Simulation summary

According to DFT-PBEsol, Si substituting for Ti at the Σ3 (112)[1-10] symmetric tilt grain boundary in rock-salt TiN (one solute atom per 0.88 nm²) (remark: not checked against measurements) has a change in Griffith work of interfacial separation per solute atom (Rice-Wang, negative if embrittling), solute at the energetically preferred site on either fracture surface of -1.08 eV.

According to rev-vdW-DF2, the band of the Si-O stretch of OH bonded to Si (mixed with the motion of the slab's own bonds; the 2nd highest in wavenumber of 3 such; 3 modes per cell) at the reacting site after the step O-H* + O-Ru(C5H5)* → (O)2Ru* + CpH (earlier: RuCp2 binds at O-H and loses Cp as CpH) on a-SiO2 surface at a coverage of 4.1 OH/nm² (1.5 nm² cell) (remark: not checked against measurements; one small patch, and a learned potential made the glass; the product may have lower forms) has an absolute IR intensity A per cell (E-field perpendicular to the surface) of 30 km/mol.

According to DD-r2SCAN, Hf incorporated on the Al sublattice neighboring the H interstitial in theta-aluminium oxide in C2/m (in its lowest form at each charge) (remark: not checked against measurements) has a lowest eigenvalue of the elastic dipole tensor in charge state 0 (positive for lattice expansion) of 14.1 eV, a P2 (q = 0), elastic dipole tensor eigenvalue with P1 ≤ P2 ≤ P3 (positive for expansion) of 20.5 eV and a maximum eigenvalue of the elastic dipole tensor Pij for q = 0 (positive = expansive) of 21.4 eV.

At the LAK on r2SCAN geometries level, a Zn atom (bonded to 4 O; 3.77 Å from the defect) at an O vacancy (charge +2; the missing O was bonded to 2 In and 2 Zn; nearest metals In at 2.4 Å, In at 2.5 Å, Zn at 2.6 Å, Zn at 2.6 Å and Zn at 3.4 Å) in a-InZnO (In:Zn = 1:5) (remark: such values missed their lab check; a learned potential made the glass) shows a ⁶⁷Zn NMR quadrupolar coupling parameter C_Q of 15.9 MHz.

At the DFT-r2SCAN level, Rh migration by the vacancy mechanism in IrO2 in P42/mnm (on Ir's site, paired with a vacancy of Ir) shows a QB(Rh, TS) from Bader charge analysis of 1.51 e, a magnetic moment of Rh at the transition state of 0 μB, a relaxation volume at the saddle point of 1.2 Å^3 and a shortest Rh-O interatomic distance at the saddle point of 1.95 angstrom.

At the HSE06 on r2SCAN geometries level, an O atom (bonded to 1 Ga and 2 Zn at 1.83 to 2.00 Å) in amorphous Ga-Zn oxide (Ga:Zn = 2:1) (defect-free, quenched sample 4) (remark: such values missed their lab check; a learned potential made the glass) shows a ¹⁷O quadrupolar coupling constant C_Q of -3.68 MHz.

At the DFT-r2SCAN level, a Zn atom (bonded to 5 O; 3.92 Å from the defect) at an O vacancy holding one H (charge -1; as H on metal; the missing O was bonded to 1 In, 2 Ga and 1 Zn; nearest metals Ga at 1.7 Å, Zn at 2.1 Å, In at 2.3 Å, Ga at 2.6 Å and Ga at 3.4 Å) in amorphous multicomponent oxide with In, Ga and Zn cations in a mole ratio of 1:4:1 (remark: such values missed their lab check; a learned potential made the glass; metals trap two of the electrons, and in HSE06 such forms are almost never as stable as charge +1; includes a lasting rearrangement of the glass) shows a ⁶⁷Zn NMR quadrupolar coupling parameter C_Q of 22.0 MHz and an electric field gradient asymmetry parameter of 0.49.

At the r2SCAN on HSE06 geometries level, Mg incorporated on the Zr sublattice neighboring N incorporated on the O sublattice in monoclinic zirconium oxide (charge 0, spin 1/2, on the O site with 3 Zr at a mean 2.09 Å, about C1 symmetry, nucleus: O with 3 Zr at 2.15 to 2.22 Å and 1 Mg at 2.28 Å, 2.68 Å from the atom with the most spin) shows a ∫(ρ↑ − ρ↓) dV over the atom's Voronoi cell of 0.021 electrons.

At the DD-PBE0 on HSE06 geometries level, Sr incorporated on the Hf sublattice neighboring the H interstitial in o-hafnium dioxide in Pca21 (charge 0, spin 1/2, about C1 symmetry, nucleus: Hf with 7 O at 2.02 to 2.24 Å, 3.1 Å from the atom with the most spin) (remark: this charge is never the stable one; the electron may be partly the host's own) shows a ∫(ρ↑ − ρ↓) dV over the atom's Voronoi cell of -0.005 electrons.

At the rev-vdW-DF2 level, the band of the skeletal bend at CH bonded to two C and Hf (mixed with the bend of CH bonded to two C and Hf; skeletal bend at Hf bonded to five C, two N and two Si; the higher in wavenumber of 2 such; one mode per cell) at the reacting site after the step HfCp(NMe2)3 → Hf(C5H5)(NMe2)2* + NMe2* on p(2×2) buckled-dimer reconstruction of clean Si(100) (1.2 nm² cell) (remark: the product may have lower forms) shows an ω_harm of 833 1/cm.

According to rev-vdW-DF2, (CH3)2NNH2 adsorbed on Ru(0001) precovered with 9.8 CO per nm² (1.02 nm² cell) (remark: the layer rearranges into a higher form than its reference, and a lower one may exist) has a net charge of the adsorbed species by Bader analysis of 0.40 e, an adsorption-induced work function shift Δφ of -0.83 eV and a highest harmonic wavenumber of the adsorbate of 3268 1/cm.

According to DFT-PBEsol, H diffusion along the coincidence interface of W(001) with TiN(001) (matched at 8:9 surface cells, rotated by 45°, TiN strained by -0.2% and -0.2%) (remark: the same calculation in r2SCAN missed its lab check; an idealized interface) has a ΔE_sub of H relative to the most stable H state there of 0.29 eV and an interstitial H energy relative to the most stable H site there of 0.00 eV.

According to PBE0-D3(BJ)/SMD//B3LYP-D4 with no outer waters, the aqueous conversion of [Y(C6H5O2)(H2O)6]²⁺ (dodecahedral, singlet, ligand bound by 1 phenolic O and 1 phenolic OH, protonated at coordinated phenolic O) to [Y(C6H5O2)(H2O)7]²⁺ (square antiprismatic, singlet, ligand bound by 1 phenolic O, protonated at phenolic O) (balanced by liquid water; ligand, in any protonation state: catecholate) (remark: not checked against measurements) has a standard Gibbs energy change at 25 °C of 10.7 kJ/mol.

According to CCSD(T)//ωB97X-D3(BJ), the gas-phase protolysis Ta(CH3O)2(NH2)3 + NH3 → Ta(CH3O)(NH2)4 + CH3OH (remark: the same calculation in ωB97M-V missed its lab check on transition metals' reaction enthalpies) has a reaction enthalpy ΔHr (298 K) of 84.8 kJ/mol.

According to RPBE//rev-vdW-DF2, the formation of Co(PF3)4* and H* from CoH(PF3)4* on the Co/Si-terminated CoSi(100) slab with Cl preadsorbed at an areal density of 6.4 nm⁻² (1.56 nm² cell) (remark: the reactant is unbound in this method, so this means little) has an activation energy (Ea) relative to the adsorbed reactant state of 2.18 eV.

At the DFT-HSE06 level, Mg incorporated on the Si sublattice neighboring Ti incorporated on the Si sublattice in 4H-carborundum in P63mc (4H polytype, charge 0, spin 1, on the quasi-cubic site of Si and the quasi-cubic site of Si, about C1 symmetry, nucleus: Si with 4 C at 1.86 to 1.88 Å, 1.86 Å from the atom with the most spin) (remark: the ground state is unsure) shows a ∫(ρ↑ − ρ↓) dV over the atom's Voronoi cell of 0.002 electrons, a Ns↑ − Ns↓ in the atom's PAW sphere of -0.003 electrons, an integrated p spin density inside the atomic PAW sphere of -0.006 electrons and an integrated d spin density inside the atomic PAW sphere of 0.009 electrons.

At the harmonic transition-state theory on r2SCAN+rVV10//rev-vdW-DF2 level, the step NH3* + Cl* → NH2* + HCl* on the η2-CuAl(001) surface terminated by Al/Cu (setting b < c < a) (remark: the same calculation in rev-vdW-DF2 missed its lab check on barriers; a lower minimum lies just before the saddle) shows a log10(kf/s⁻¹) at 200 °C, per site at unit coverages of -7.1, a log10(kf/s⁻¹) at 300 °C, per site at unit coverages of -3.7 and a log10(kf/s⁻¹) at 400 °C, per site at unit coverages of -1.3.

At the RPBE level, Mo occupying Si sites at the coincidence-lattice interface of tetragonal MoSi2(110) against Ta-terminated TaN(0001) (WC structure) (one antisite atom per 0.71 nm², matched at 4:9 surface cells, rotated by 0.1°, TaN strained by 2.8% and 2.5%) (remark: the same calculation in r2SCAN missed its lab check; an idealized interface, with no sites tried inside the TaN; the conductor would break within itself first) shows a change in work of separation per antisite atom from the Rice–Wang model, antisite on the TaN fracture surface, negative for embrittlement of 0.89 eV.

According to DFT-HSE06, Au incorporated on the Al sublattice in GaAl3P4 in P-43m (an ordered alloy) has a luminescence band width at 300 K for capture of an electron by the defect with charge 0 of 0.24 eV.

At the binary-encounter-Bethe (BEB) theory on G0W0 levels//ωB97X-D3(BJ) level, gaseous SnH2(OH) (name: dihydrido(hydroxo)tin) (remark: not checked against measurements) shows an electron-impact total ionization cross section (TICS) at 10 eV of 0.188 Å², an electron-impact total ionization cross section (TICS) at 12 eV of 0.504 Å², an electron-impact total ionization cross section (TICS) at 15 eV of 1.48 Å², an electron-impact total ionization cross section (TICS) at 20 eV of 3.13 Å², an electron-impact total ionization cross section (TICS) at 30 eV of 5.25 Å² and an electron-impact total ionization cross section (TICS) at 50 eV of 6.77 Å².

At the PW6B95-D3(BJ)//ωB97X-D3(BJ) level, the reactant complex of the gas-phase abstraction Ru(C2H5)Cp(CO)2 + O → Ru(C2H4)Cp(CO)2 + OH (triplet) (remark: not checked against measurements) shows a H(298 K) − ΣH(free reactants, 298 K) of -40.6 kJ/mol.

According to rev-vdW-DF2, the reaction SiCl(CH3)3* → SiCl(CH3)2* + CH3* on Ni(111) (remark: not checked against measurements) has a ΔrE for separately adsorbed species of -0.54 eV.

At the PBEsol on HSE06 geometries level, Pt incorporated on the Mg sublattice in magnesium monoxide (charge 0, spin 1, about Oh symmetry, nucleus: Pt with 6 O at 2.23 Å, part of the defect and with the most spin) (remark: transition-metal guests' couplings missed their lab check; the orbital term is left out, and may be large) shows a ¹⁹⁵Pt dipolar hyperfine constant A_dip (A∥ = A_iso + 2A_dip) of 0.00 MHz.

At the r2SCAN+rVV10 level, HfO2:(Y,Ta) in the polar Pca2₁ phase, on 6.25% and 6.25% of cation sites respectively ((001) film at -2% biaxial strain, one quasi-random Hf28Y2Ta2O64 cell, uniform polarization reversal through the tetragonal structure) shows a mean anion displacement between the two polarization states, relative to the cations of 0.595 angstrom and an anion effective charge Z_eff averaged over its displacement of -2.02 e.

At the DFT-HSE06 level, N_O near the SiO2/Al0.25Ga0.75N polar-face interfaces (2.5 Å into the amorphous SiO2 from interface 2, the N face, (000-1), of Al0.25Ga0.75N against SiO2, at a site bonded to 2 Si) (remark: one site in one model; this method missed its lab check) shows an Et − Ev (+1/0), Al0.25Ga0.75N of 1.38 eV, an energy from the +1/0 defect transition level up to the Al0.25Ga0.75N CBM of 2.34 eV, a trap energy ET − EV for the +1/0 transition, with respect to the a-SiO2 valence band of 2.23 eV, a depth of the (+1/0) defect level below the conduction band edge of amorphous SiO2 of 5.24 eV, an Et − Ev (0/-1), Al0.25Ga0.75N of 2.37 eV and an energy from the 0/-1 defect transition level up to the Al0.25Ga0.75N CBM of 1.35 eV.

At the r2SCAN+rVV10 level, P in place of Hf at the 180° domain wall on (010) in polar orthorhombic (Pca21) Hf0.5Zr0.5O2 (with the tetragonal pattern reversed and the polar layers in register, which is locally Pbca, cations ordered in planes that alternate along c, charge +1, defect at (0, 0, 0) of the non-polar parent's cell, one defect per 53 Å² of wall) shows a shortest phosphorus bond at the most stable domain-wall position of 1.56 angstrom, a P Bader charge at the energetically favoured wall site of 3.86 e, a shortest P bond length in the preferred domain of 1.56 angstrom and a net Bader charge of P in the lower-energy domain of 3.86 e.

According to harmonic transition-state theory on RPBE//rev-vdW-DF2, the reaction MoCp(CO)2(NO)* → MoCp(CO)2* + NO* on Mo(110) precovered with 4.6 NH per nm² (1.75 nm² cell) (remark: the saddle has no imaginary mode on a rigid slab; a lower path, on which other bonds change too, may exist; may be too fast, as any rise to the separated fragments isn't counted) has a common logarithm of the reaction probability per surface collision from the gas phase at 300 °C, layer blocking not included of 0.0.

According to r2SCAN ΔSCF on HSE06 geometries, a Si atom (bonded to 1 H at 1.47 Å, 2 Si at 2.34 to 2.35 Å and 1 Ge at 2.38 Å; bonded to the added H; 4.6 Å into the Si0.75Ge0.25 from the Si0.75Ge0.25/SiO2 interface at the channel's upper face) at a Si vacancy with added 4 H (charge 0; 3.0 Å into the Si0.75Ge0.25 from the Si0.75Ge0.25/SiO2 interface at the channel's upper face) in a stack of HfO2/SiO2 on Si0.75Ge0.25(001) pseudomorphically strained to Si (remark: atoms' shifts narrowly missed their lab check; one small model of the interface; the alloy is an ordered stand-in; the frozen core made Si's shifts 12% too large in test molecules) has a change in the same atom's Si 2p binding energy on introducing the defect of -0.14 eV.

At the DFT-HSE06 level, Si incorporated on the Zn sublattice neighboring an O vacancy in zinc monoxide (net spin 1 μB at charge +3 and 0 μB at charge +2) (remark: one charge is never the lowest (negative U); the pair isn't bound at some charges) shows a mass-weighted structural difference ΔQ = (Σ mi ΔR_i²)^½ between charge states +3 and +2 of 4.64 amu^½ Å and a peak atomic displacement for the +3/+2 charge-state pair of 0.31 angstrom.

At the harmonic transition-state theory on RPBE//rev-vdW-DF2 level, the surface reaction Mo(NH3)(PF3)2(ads) → Mo(PF3)2(ads) + NH3(ads) on Mo/N-terminated β-Mo2N(001) (remark: the program warned about an electronic state) shows a log10 of the site-normalized backward rate constant in s⁻¹ at unit coverages, 300 °C of 8.9.

At the ωB97X-D3(BJ) level, gaseous TeCl(OtBu)⁺ (doublet, cation of: (tert-butoxo)chlorotellurium) shows a Te Hirshfeld charge of 0.81 e, a Cl Hirshfeld charge of 0.04 e, a total Hirshfeld charge of the OC(CH₃)₃ fragment of 0.15 e, a Hirshfeld spin on Te of 0.72, a Hirshfeld spin on Cl of 0.11 and a Hirshfeld spin population of the tert-butoxy group of 0.17.

According to DFT-r2SCAN, polar orthorhombic (Pca21) HfO2 with La on 6.25% of the cation sites and compensating vacancies on 1.56% of the O sites (clamped to the polar phase's (111) plane at +1% biaxial strain, in its own lowest orientation, one quasi-random Hf30La2O63 cell) (remark: not checked against measurements) has an energy referenced to the polar Pca21 film of 0.0 meV per formula unit.